DD-r2SCAN gives a C dopant on an Al site (CAl) in α-aluminum oxide (net spin 0 μB at charge -1 and 1 μB at charge -2, in a metastable form at charge -1) (remark: it has rearranged away from the named sites; one charge is never the lowest (negative U); one vibration describes it poorly; other motions may carry the capture; such barriers missed their lab check, and real ones can be far lower) an electron capture barrier from Marcus theory (initial charge state -1) of 0.08 eV.

r2SCAN+rVV10 predicts that a single Zn adatom on hydroxylated monoclinic HfO2(-111), with 2.3 terminal OH and 2.3 bridging OH per nm² (unreacted with the surface) (remark: this method missed its lab check) has an energy required to remove the adatom from the surface to vacuum as a free atom of 0.47 eV.

DFT (r2SCAN) predicts that an In atom (with a share of the trapped electrons; neighbours O at 2.12, 2.13, 2.15 and 2.16 Å; nearest metal In at 2.84 Å; 2.08 Å from the defect) at an O vacancy (charge 0; the missing O was bonded to 3 In; nearest metals In at 1.4 Å, In at 2.1 Å, In at 2.2 Å, Ga at 3.1 Å and Zn at 3.3 Å) in amorphous In-Ga-Zn oxide (In:Ga:Zn = 2:3:1) (remark: not checked against measurements; a learned potential made the glass; with the core hole its sign may differ) has an initial-state In 1s core-level binding energy shift relative to the In average in the defect-free film of 0.28 eV and an In 1s BE shift (initial state only, same atom, defective minus pristine) of 0.56 eV.

DFT (r2SCAN) predicts that an O atom (bonded to 3 Ga at 1.80 to 1.92 Å) in amorphous GaZnO_x (Ga/Zn = 5/1) (defect-free, quenched sample 3) (remark: such values missed their lab check; a learned potential made the glass) has a C_Q(¹⁷O) of 5.42 MHz and an electric field gradient asymmetry parameter of 0.45.